compound  system  theory  remark  equilibrium charge state for EF = E_VBM of a-In2O3 [e]  equilibrium charge state at EF = EC in a-In2O3 [e]
an In vacancy with added 2 H near the interface of amorphous HfO2 on amorphous In2O3  0.8 Å into the amorphous In2O3 from interface 1  HSE06 hybrid DFT  one site in one model; shallow levels aren't counted; includes a wider rearrangement of the stack  4  -1